First-principles data

Formula	Space group	Case	Method	Remark	Result
AsBeGeP	I2_12_12_1	-	r²SCAN	-	electron band mass 0.33 m_0
Li4RaSb2	R-3m	-	HSEsol	-	wavenumber of the lowest-lying optical phonon at the Brillouin zone centre (negative if imaginary) 61.32 cm^-1
F3Li3O3W	R3	-	LDA	-	average ε∞ 2.920; mean long-wavelength refractive index 1.709; extraordinary minus ordinary refractive index -0.123
AlBaCuZn	R3m	-	SevenNet-0 (machine-learned potential)	-	incompressibility 42 GPa
As2CsK2RbZn	R3m	-	PBEsol	-	theoretical energy band gap 0.6 eV
SiC (silicon carbide)	P-6m2	-3% uniaxial deformation along [0001], cell otherwise fixed	rev-vdW-DF2	-	elastic strain energy 1.572 meV atom⁻¹; uniaxial stress (+ tensile, − compressive) -1.113 GPa
GeSe2 (germanium diselenide)	P-3m1	-	PBEsol	doubtful	density of states N(E) averaged over approximately EF ± 0.4 eV 0.348 states/eV per atom
S6Sn2Ti	C2/m	-	HSE06	-	theoretical direct band gap 1.236 eV; hole effective mass (harmonic mean over directions) 0.525 m_0
Ba2BiI	R-3m	-	PBEsol	-	volume 45 A^3/atom
Ge2S2Se4Te	C2	-	HSE06	doubtful	theoretical direct band gap 1.176 eV
GaPtZn2	P4/mmm	-	r²SCAN	-	volume 15 A^3/atom
PbMg2CdTeSSe2	P1	-	r²SCAN	-	electron band mass 0.33 m_0
ordered In0.75Ga0.25N	R-3m	-	PET-OMat-S (machine-learned potential)	-	volume 12 A^3/atom
GaLiSSe	I2_12_12_1	-1.5% (001) biaxial strain	HSEsol	-	theoretical energy band gap 3.7 eV
ordered ScP0.25As0.75	Cmmm	+1.5% strain applied along the [010] axis	HSE06	-	density of states N(E) averaged over approximately EF ± 0.2 eV 0.079 states/eV per atom; elastic strain energy 2.588 meV atom⁻¹; uniaxial stress (+ tensile, − compressive) 2.711 GPa
VTa4	R-3m	-	PET-OMAD-S (machine-learned potential)	-	Voigt–Reuss–Hill shear modulus 28.55 GPa; Young's modulus E in the Hill approximation 81.21 GPa; C11 209.4 GPa; C12 156.4 GPa; C13 154.8 GPa; C33 210.8 GPa
Cs2O2S2W	C2/c	-0.75% (001) biaxial strain	PBEsol	-	low-frequency dielectric constant 6
C54 titanium digermanide	-	-1% (001) biaxial strain	PET-MAD-S 1.6 (machine-learned potential)	without LO-TO splitting	top zone-centre optical mode 304 cm^-1
GeP4SnZn2	I-4	-	AM05	-	maximum phonon frequency at Γ (simulation cell) 371.6 cm^-1
CuRu2W	Ama2	-	HSE06	-	density of states N(E) averaged over approximately EF ± 0.2 eV 0.544 states/eV per atom
AlAsB2PSb	Cm	-	HISS	-	theoretical energy band gap 1.3 eV
GaHg2NaTe4	I-42m	-	mBJ	-	electron band mass 0.11 m_0
CaCo2SiSb	I4mm	-2.4% biaxial strain in the (001) plane	PBEsol+DMFT	-	theoretical energy band gap 0.0 eV
AgCo2Zr2	Immm	-1.5% (001) biaxial strain	r²SCAN	-	longest center-to-vertex distance in the Ag coordination polyhedron 2.589 Å; strain perpendicular to the (001) plane 1.536 %